Task: estimate the r2SCAN result for FePd3GaAl3 (space group R3m).
Answer: net magnetic moment 0.0 μB per atom

Task: estimate the r²SCAN+DMFT at 600 K with a fixed double counting result for orthorhombic TiNiSi (double counting: fixed, bands: r2scan, kelvin: 600).
Answer: magnetic ions' share of the states at the poorer edge of the gap by DMFT, taken as 0 if there is no gap or a wide band sets it 0.00 %

Task: estimate the r2SCAN result for TbMoFe11 (space group Imm2) (remark: 4f moments left out).
Answer: net magnetic moment 2.0 μB per atom

Q: What does r2SCAN give for Ta2MoC2 (space group P4/nmm)?
A: The density is 13.18 g/cm³, the energy above competing phases is -8 meV/atom, the cohesive energy is 7.92 eV/atom and the states at Fermi level is 0.36 per eV per atom.